Simulation summary

lutetium tungstate (Pbcn), interstitial beryllium atom; r²SCAN; Be–host binding energy for a single guest atom: -0.82 eV; partial atomic volume of a single added Be atom: -22.8 Å³; change in total magnetic moment of the cell on adding one Be atom: 0.00 μB
Sc<sub>2</sub>CoCuSn<sub>2</sub> (Pmc2<sub>1</sub>); LDA; rigidity modulus: 43 GPa; elastic modulus: 115 GPa
popovite (Cu<sub>5</sub>O<sub>2</sub>(AsO<sub>4</sub>)<sub>2</sub>), (110)-oriented surface; r²SCAN; specific surface energy: 0.5 J/m2
Co2Si (Amm2); r²SCAN; heat of formation: -0.2 eV/atom [observed: Co2Si (Co2Si type, orthorhombic, Pnma): formation enthalpy -27.6 kcal/mol, or -0.399 eV/atom]
ScGaO<sub>3</sub> (P6<sub>3</sub>cm); r²SCAN+rVV10, averaged at 300 K; average effective mass of holes: 2.77 m_0
LuPO4 (I41/a); HSE06; theoretical band gap: 7.8 eV [observed: LuPO4 (I41/amd): band gap 8.27 eV (approximate)]
TiW2Re (Immm), (112) surface; the study of adsorption in the RPA (on RPBE's orbitals and structures); RPA energy of atop CO relative to its most stable non-atop site: 0.34 eV
Hf2TaMn3 (P63/mmc); r²SCAN+rVV10; total magnetic moment per atom: 0.0 Bohr magnetons per atom
Y<sub>2</sub>Zr<sub>3</sub>Ge<sub>4</sub> (Pnma); r²SCAN; area-averaged γ of the equilibrium crystal shape (ECS): 1.49 J/m2; proportion of the equilibrium particle surface occupied by the dominant facet type: 21 %; equilibrium crystal shape (ECS) flatness: 1.07; equilibrium crystal shape (ECS) elongation: 1.05; Wadell sphericity of the Wulff polyhedron: 0.96; E<sub>form</sub> (5 nm NP): -0.729 eV/atom
Nb<sub>21</sub>S<sub>8</sub>(110) slab (I4/m); r²SCAN; workfunction: 3.8 eV
LiGeTaO<sub>5</sub> (P2<sub>1</sub>/c); r²SCAN; total magnetic moment per atom: 0.0 Bohr magnetons per atom
Y<sub>12</sub>Co<sub>5</sub>Ga (Immm); r²SCAN; average volume per atom: 24 Å³/atom
Ba8CoNb7O28 (Cm); HSEsol; density: 4.35 g/cc; signed distance to the hull of all other phases (positive above): 161 meV/atom
HoBiTe3 (R3m), start: r²SCAN; G0W0 from r²SCAN (remark: 4f levels left out); minimum direct band gap E<sub>g</sub> (G0W0 on r2SCAN): 1.35 eV; minimum direct gap minus fundamental gap from G0W0 on top of r2SCAN: 0.07 eV
ordered CuGaTe<sub>0.5</sub>Se<sub>1.5</sub> (C2); DD-r²SCANH with spin-orbit coupling; DD-r²SCANH E<sub>g</sub>(min. direct) − E<sub>g</sub>(fundamental): 0.00 eV
Ag2SnTe2Se (Cmc21); HSE06; theoretical minimum direct band gap: 0.53 eV
CsNdZnTe3 (Cmcm); HSE06 (remark: 4f levels left out); theoretical band gap: 2.1 eV
Pd<sub>4</sub>Cu<sub>3</sub>(421) slab (C2/m); r²SCAN; workfunction: 4.9 eV
hafnium(IV) nitride (I4/mmm); r²SCAN; bulk modulus K: 239 GPa [observed: Hf3N4 (cubic Th3P4 type, I-43d): bulk modulus 250 GPa (approximate, preliminary, pressure derivative fixed at 4)]
SnV<sub>2</sub>O<sub>6</sub> (P4<sub>2</sub>/mnm), transition: Curie; HSE06 fit to orders; Curie temperature T<sub>C</sub> in the mean-field approximation (energy-mapping method, HSE06): 37 K; Curie–Weiss temperature Θ<sub>CW</sub> from a spin-model fit to HSE06 energies of magnetic orders: 37 K; HSE06 spin-wave bandwidth from exchange constants fitted to magnetic orderings: 44 meV; D<sub>sw</sub> (HSE06 energy mapping): 11 meV Å²
Cu2HgGeTe2Se2 (C2); the study of doping limits (r²SCAN+rVV10, against HSE06's band edges); E<sub>C</sub> − E<sub>F</sub> at the n-type doping limit: 0.02 eV; p-type doping limit above the VBM: -0.13 eV
scandium(III) selenide (Fddd); r²SCAN+rVV10; average volume per atom: 24 Å³/atom
AgZnInTe<sub>3</sub> (Cm); G0W0 with spin-orbit coupling; theoretical band gap: 1.0 eV
YSiTe<sub>3</sub> (P2<sub>1</sub>/m); r²SCAN+rVV10; heat of formation: -0.7 eV/atom
Ca<sub>2</sub>PdZn<sub>2</sub>(001) slab (Immm); r²SCAN+rVV10; workfunction: 2.3 eV
MgZr<sub>3</sub>Zn<sub>4</sub> (Im-3m); r²SCAN; average volume per atom: 18 Å³/atom
Y2Ag3Cd3 (R3m); r²SCAN+rVV10; bulk modulus K: 81 GPa
Fe<sub>3</sub>AlSi<sub>2</sub> (P4/mmm); r²SCAN; rigidity modulus: 155 GPa; elastic modulus: 384 GPa
FeIr7 (Fm-3m); r²SCAN; average vacancy-set energy: 1.75 eV
Nb<sub>10</sub>C<sub>7</sub>(130) slab (C2/m); r²SCAN; specific surface energy: 2.7 J/m2
Ba<sub>5</sub>Co<sub>4</sub>MnO<sub>14</sub> (P2<sub>1</sub>), interstitial sodium atom; r²SCAN+U; Na–host binding energy for a single guest atom: 1.05 eV; single-Na insertion potential: 1.05 V; partial atomic volume of a single added Na atom: 12.1 Å³; change in total magnetic moment of the cell on adding one Na atom: -1 μB
ScTaC (P-3m1); r²SCAN+rVV10; rigidity modulus: 56 GPa; elastic modulus: 149 GPa